First-principles data

* Cs2Ge2Se5 [C2/c]: an independent-particle absorption spectrum (r2SCAN+rVV10, shifted to HSE06's gap) Δn at 589 nm 0.046, n(589 nm) 2.36, theoretical optical absorption edge minus bandgap 0.19 eV
* Li2CuBN2 [I4/mmm, no. 139]: HSE06 theoretical minimum direct energy gap 2.08 eV, ρ 3.09 g cm⁻³
* VO2F [Cc, no. 9]: r2SCAN+rVV10 wavenumber of the softest optical phonon 112 cm⁻¹, maximum zone-center phonon frequency with LO-TO splitting 1041 cm⁻¹
* K2In2Al3F13 [P-1, no. 2]: G0W0@r2SCAN theoretical E_g,dir − E_g (G0W0, no excitonic effects) 0.10 eV
* KLiBe2F6 [P1, no. 1]: r2SCAN+rVV10 ρ 2.35 g cm⁻³, crystal binding energy relative to isolated atoms 4.93 eV per atom
* SrZnSi [P63/mmc]: r2SCAN atomic volume 23.8 Å³ per atom
* LaHg4In4Pb8 [I4/m, no. 87]: r2SCAN atomic volume 28.7 Å³ per atom
* CaCN2 [R-3m, no. 166]: r2SCAN electron DOS mass 0.632 m₀, effective electron mass m_n* in the direction of lowest mass 0.515 m₀, electron effective mass in the heaviest direction 0.982 m₀, min[E_CB2(k) − E_CB1(k)] for k near the CBM 2.67 eV, m*_DOS,h 1.975 m₀, effective hole mass m_h* along the direction of smallest mass 0.605 m₀
* cubic BaNbO3: r2SCAN+rVV10 ρ 6.76 g cm⁻³, energy above the lowest-energy combination of other phases -28 meV atom⁻¹, crystal binding energy relative to isolated atoms 6.70 eV per atom, N(E_F) 0.25 per eV per atom
* NaYCS [C2/m, no. 12]: r2SCAN+rVV10 ρ 3.51 g cm⁻³, energy above the lowest-energy combination of other phases 87 meV atom⁻¹, crystal binding energy relative to isolated atoms 5.24 eV per atom, N(E_F) 0.25 per eV per atom
* MgHfZr [P4/nmm, no. 129]: r2SCAN modulus of elasticity in shear 38.2 GPa, modulus of elasticity 97.4 GPa
* Sc(SCN)S [P21/m, no. 11]: LDA atomic volume 20.6 Å³ per atom
* LuCo2Si2 [I4/mmm, no. 139]: r2SCAN atomic volume 13.9 Å³ per atom
* Ca2TiO4 [Pmc21, no. 26]: r2SCAN hole effective mass in the heaviest direction 9.26 m₀, m*_DOS,h 9.69 m₀, splitting between the top two valence bands at the VBM 0.07 eV, minimum energy spacing between the highest and second-highest valence bands near the band edge 0.00 eV, magnitude of the exchange splitting of the valence band edge 0.00 eV
* K2InBr3 [I4/mmm]: vdW-DF-cx net magnetic moment μ 0.00 μ_B/atom
* Na2ZnSnS4 [I-42m, no. 121]: r2SCAN+rVV10 r2SCAN product of volumetric thermal expansion coefficient and isothermal bulk modulus at 300 K 3.01 MPa/K, (∂T/∂P)_S at 300 K (r2SCAN+vdW) 14.0 K/GPa
* AlPS4 [P-42m, no. 111]: optB86b-vdW formation energy -0.57 eV per atom
* RbIO3 [R3m, no. 160]: r2SCAN static k value 7.5
* La2Bi3Te3I9 [P31m]: HSE06+D3 theoretical band-gap energy 1.97 eV
* CsPb7 [R-3m, no. 166]: r2SCAN net magnetic moment μ 0.00 μ_B/atom
* Ti2TaIn [P4/mmm, no. 123]: r2SCAN atomic volume 18.3 Å³ per atom
* Cd2BeO3 [Cmc21, no. 36]: a calculation of effective masses (r2SCAN on HSE06's structure, without spin-orbit coupling) effective hole mass m_h* along the direction of smallest mass 0.79 m₀, hole effective mass in the heaviest direction 7.31 m₀, splitting between the top two valence bands at the VBM 0.02 eV, smallest vertical gap to the next band up among states near the conduction band edge 3.90 eV, minimum energy spacing between the highest and second-highest valence bands near the band edge 0.00 eV, larger of the average electron and hole effective masses in r2SCAN 1.62 m₀
* KPHF5 [P4/nmm, no. 129]: r2SCAN net magnetic moment μ 0.00 μ_B/atom
* PtInAl [R-3m, no. 166]: r2SCAN formation energy -0.76 eV per atom